According to HSE06 hybrid DFT, Sc on Hf's site next to Ti on Hf's site in monoclinic HfO2 [P21/c] (charge 0, spin 1/2, about C1 symmetry, nucleus: O with 2 Hf at 2.04 to 2.05 Å and 1 Sc at 2.12 Å, 2.7 Å from the atom with the most spin) (remark: a lower, rearranged state exists) has a net p spin on the atom (in its PAW sphere) of 0.046 electrons. At the HSE06 hybrid DFT level, the lithium-nitrogen pair (LiGa–NO) in beta-gallium oxide [No. 12] (charge +1, spin 1, on the Ga site with 4 O at a mean 1.84 Å and the O site with 3 Ga at a mean 1.91 Å, about C1 symmetry, nucleus: N with 1 O at 1.27 Å, 1 Ga at 2.20 Å and 1 Li at 2.36 Å, part of the defect and with the most spin) shows a net p spin on the atom (in its PAW sphere) of 0.963 electrons. According to HSE06 hybrid DFT, Pt on Al's site in wurtzite AlN [P63mc] (charge -2, spin 1/2, about C1 symmetry, nucleus: N with 3 Al at 1.80 to 1.85 Å and 1 Pt at 2.18 Å, 2.18 Å from the atom with the most spin) has a net p spin on the atom (in its PAW sphere) of 0.060 electrons. At the HSE06 hybrid DFT level, the calcium-nitrogen pair (CaAl–NO) in α-alumina (charge +1, spin 1/2, about C1 symmetry, nucleus: N with 1 O at 1.42 Å, 2 Al at 1.88 to 1.90 Å and 1 Ca at 2.40 Å, part of the defect and with the most spin) (remark: this charge is never the stable one) shows a net p spin on the atom (in its PAW sphere) of 0.431 electrons.